DFT results

At the PBEsol level, Ag2HgGeTe3S (P1) shows a formation energy of -0.1 eV/atom.
According to r2SCAN, manganese incorporated on the cobalt sublattice in CoCaSb₂ (P4/nmm, #129) (1 out of 8) has a lattice constant a of 4.335 Å, a lattice constant c of 10.18 Å, a mean distance from the doped site to its 4 nearest neighbours of 2.674 Å and a change in volume per atom of 1.847 %.
According to optB88-vdW, an atomically thin sheet of ordered W₀.₅Mo₀.₅S₀.₅Se₁.₅ (P2/m, #10) (1-layer) (remark: doubtful) has an ionization energy of 5.3 eV.
At the HISS+SOC level, ordered PbSe₀.₆Te₀.₄(0 1 0) surface (Immm, #71) (thickness t = 6.3 Å) shows a calculated smallest direct gap of 0.960 eV.